First-principles data

r²SCAN run on V6Pb2BaO18 (C2, no. 5), sheared by +3% between the [001] and [010] axes finished: E_strained − E_unstrained = 0.905 meV/atom, σ_shear = 0.641 GPa
LDA run on ZnSc2 (I4/mmm, no. 139), same cell size and shape as Hf2Zn finished: average DOS within approximately ±0.2 eV of the Fermi level = 1.449 states/eV per atom, avg. Fermi velocity vF = 1.794 10⁵ m/s
r²SCAN run on GeSi2 (P-3m1), +3% biaxial strain in the (0001) plane, other dimensions held finished: E_strained − E_unstrained = 24.87 meV/atom, mean in-plane stress (negative in compression) = 6.029 GPa
LDA run on Ga4B3Sb7 (R3m, no. 160) finished: average DOS within approximately ±0.4 eV of the Fermi level = 0.072 states/eV per atom
LDA run on MgPb4S4Se (C2/m) finished: volume = 24 Å³/atom
r²SCAN run on zinc-blende BeS (F-43m, no. 216), (001)-plane biaxial strain: -1.5% finished: E_strained − E_unstrained = 3.831 meV/atom, mean in-plane stress (negative in compression) = -2.805 GPa
LDA run on NiRuSc2 (P4/mmm, no. 123) finished: formation enthalpy = -0.6 eV per atom
r²SCAN run on Ga5P3Se3 (Pmm2, no. 25) finished: formation enthalpy = -0.6 eV per atom
GGA-PBEsol run on BiMgIn (F-43m, no. 216), pressurized to 3 GPa (remark: without LO-TO splitting) finished: highest phonon wavenumber at q = 0 (without LO–TO splitting) = 160 1/cm
WC run on CsBr (P63/mmc, no. 194), P63/mmc starting geometry (remark: doubtful: it includes the strain energy of another functional's geometry) finished: E − E(CsCl-type) = 7.91 meV/atom
evGW@r2SCAN run on C40 CrSi2 (P6222, no. 180) finished: computed bandgap energy = 0.6 eV [expt.: band gap 0.35 eV (C40, single crystal)]
HSE run on CoSrF6 (R-3m, no. 166), +0.75% [1-100] uniaxial strain (remark: doubtful: a missing or small moment may come from starting with too little spin, or none) finished: maximum spin magnetic moment on a single atom = 1.121 μB
HSE run on MgTiO3 (Pnma), on the lattice of MgSiO3 finished: computed Eg (direct) = 4.248 eV [expt.: unstrained MgTiO3 (geikielite, R-3): band gap 3.7 eV]
r²SCAN run on CsRbCa2Bi2 (P4mm) finished: density = 4.455 g/cm3, avg. NN distance rNN = 3.462 Å, lattice parameter a = 5.500 Å, unit-cell edge length c = 8.829 Å, average of the 4 shortest interatomic distances from the Bi site = 3.237 Å
LDA run on Sc3In2AlN6 (P2/m) finished: volume = 11 Å³/atom
HSE run on Cu2PtMn (I4/mmm, no. 139), +4.5% axial strain along [110] at fixed cross-section finished: total magnetic moment per atom = 1.1 μB/atom
GGA-PBEsol run on Ca2WO5 (C2/c) finished: electron effective mass m* = 0.99 m0
HISS run on Ag4Ru (R-3m, no. 166), same cell size and shape as RuPt4 (remark: doubtful) finished: total magnetic moment per atom = 0.3 μB/atom
r2SCAN+D4 run on KRbAsOF5 (Imm2) finished: static relative permittivity = 5
HSE run on CaScCu2Si2 (P-3m1) finished: softest optical mode frequency at q = 0 (negative if unstable) = 75.03 1/cm
r²SCAN run on Pb3Sn2S2Se3 (R3m), -1% biaxial strain in the (11-20) plane finished: E_strained − E_unstrained = 0.841 meV/atom, mean in-plane stress (negative in compression) = -0.599 GPa
GGA-PBEsol run on Mo2ZrC (P63/mmc, no. 194) finished: computed bandgap energy = 0.0 eV
SOGGA run on Ga2Al3P2Sb3 (R3m), at 1.5 GPa finished: computed bandgap energy = 0.3 eV
r²SCAN run on Ta4SiC (P2/m) finished: average DOS within approximately ±0.4 eV of the Fermi level = 0.383 states/eV per atom, highest zone-center phonon frequency of the computed cell = 609.1 1/cm, ΔH_mix relative to Ta2C (P-3m1) and Ta2Si (P-3m1) = 182.0 meV/atom
GGA-PBEsol run on B2 ZnSc finished: average DOS within approximately ±0.2 eV of the Fermi level = 0.958 states/eV per atom, polarization-averaged intraband plasma energy = 4.461 eV, ρ0λ averaged over transport directions = 10.22 10⁻¹⁶ Ω m²
PET-OMat-S (machine-learned potential) run on CsRbAsBr5 (Imm2) finished: volume = 41 Å³/atom
OFR2 run on ordered Sr0.75Ca0.25Se2 (P2, no. 3) (remark: doubtful) finished: electron effective mass m* = 0.15 m0
M06-SX run on AuPtScMg (F-43m, no. 216) finished: computed bandgap energy = 0.0 eV
PET-OMAD-S (machine-learned potential) run on V2RuTa2N5 (P3m1, no. 156) finished: volume = 10 Å³/atom
LDA run on L10 MnIr, sheared by +3.6% between the [110] and [001] axes finished: total magnetic moment per atom = 0.0 μB/atom
HSE run on In3Ga3PAs5 (Pmm2) finished: electron effective mass m* = 0.05 m0
GGA-PBEsol run on Zn3CdSeS3 (Amm2, no. 38) finished: electron effective mass m* = 0.13 m0